{"formula": "α-cristobalite SiO₂(101) surface with 4.9 single silanol groups per nm²", "case": "C atom (in a molecule with no bond to the surface; bonded to H and 2 C; one of 5 alike) of intact adsorbed benzaldehyde, adsorption density 0.61 nm⁻²", "xc": "r²SCAN ΔSCF on r²SCAN+rVV10 geometries", "remark": "not checked against measurements", "core-level C 1s binding-energy shift (relative to C bonded to H and 2 C in gaseous benzaldehyde, 1.38 and 1.40 Å from its heavy neighbours) [eV]": -0.08, "initial-state part of the C 1s shift (relative to C bonded to H and 2 C in gaseous benzaldehyde, 1.38 and 1.40 Å from its heavy neighbours) [eV]": 0.60, "final-state (screening) part of the C 1s shift (relative to C bonded to H and 2 C in gaseous benzaldehyde, 1.38 and 1.40 Å from its heavy neighbours) [eV]": -0.68}
{"formula": "surface-hydroxylated m-HfO₂(1̄11) (2.3 OH_t and 2.3 OH_br per nm²)", "case": "C atom (in C7H9Ru; bonded to 3 C and Ru) of the adsorbed product of the step O-H* + Ru(EtCp)2 → O-Ru(EtCp)* + EtCpH, adsorption density 0.76 nm⁻²", "xc": "HSE06 ΔSCF on r²SCAN+rVV10 geometries", "remark": "not checked against measurements; the product may have lower forms", "core-level C 1s binding-energy shift (relative to C bonded to 3 C and Ru in gaseous Ru(EtCp)2) [eV]": 0.27}
{"formula": "0.25 ML O(hcp)/Ru(0001)-(2×2)", "case": "C atom (bonded to H and 2 C; one of 3 alike) of intact adsorbed pyridine, adsorption density 0.99 nm⁻²", "xc": "PBEsol ΔSCF on r²SCAN+rVV10 geometries", "remark": "not checked against measurements", "core-level C 1s binding-energy shift (relative to C bonded to H and 2 C in gaseous pyridine, 1.39 and 1.39 Å from its heavy neighbours, after adding the adsorbate-free surface's work function) [eV]": -0.79}
{"formula": "clean Mo(110)", "case": "C atom (in C3H9Si; bonded to 3 H and Si, and to Mo of the surface; one of 2 alike) of the adsorbed product of the step SiMe3(NMe2) → SiMe3* + NMe2*, adsorption density 0.89 nm⁻²", "xc": "r²SCAN ΔSCF on r²SCAN+rVV10 geometries", "remark": "not checked against measurements; the product may have lower forms", "C 1s core-level shift vs. C bound to 3 H and Si in gas-phase DMATMS after adding the work function of the adsorbate-free surface [eV]": -1.06, "C 1s core-level shift in the initial-state approximation, referenced to C bonded to 3 H and Si in gaseous Me3SiNMe2 and vacuum-aligned by adding the adsorbate-free surface's work function [eV]": 1.76, "ΔBE_final(C 1s) (screening term, vs C bonded to 3 H and Si in gas-phase Me3SiNMe2, adsorbate-free surface WF added) [eV]": -2.82}
{"formula": "clean Ir(111)", "case": "C atom (in C14H17Ru; bonded to 3 H and C) of the adsorbed product of the step Ru(EtCp)2 → C14H17Ru* + H* (Ru(EtCp)2 dissociates at a C-H bond of an ethyl's CH3), adsorption density 0.98 nm⁻²", "xc": "r²SCAN ΔSCF on r²SCAN+rVV10 geometries", "remark": "not checked against measurements; the product may have lower forms", "core-level C 1s binding-energy shift (relative to C bonded to 3 H and C in gaseous Ru(EtCp)2, after adding the adsorbate-free surface's work function) [eV]": -0.24, "initial-state part of the C 1s shift (relative to C bonded to 3 H and C in gaseous Ru(EtCp)2, after adding the adsorbate-free surface's work function) [eV]": 1.36, "final-state (screening) part of the C 1s shift (relative to C bonded to 3 H and C in gaseous Ru(EtCp)2, after adding the adsorbate-free surface's work function) [eV]": -1.60}
{"formula": "amorphous Al2O3 with 7.2 OH per nm²", "case": "C atom (bonded to 2 N, and to Al of the surface) of intact adsorbed 1,3-dimethylimidazol-2-ylidene, coverage 0.90 per nm²", "xc": "PBEsol ΔSCF on r²SCAN+rVV10 geometries", "remark": "not checked against measurements; one small patch, and a learned potential made the glass; the surface is metastable, as it has a lower form", "core-level C 1s binding-energy shift (relative to C bonded to 2 N in gaseous IMe) [eV]": 1.18}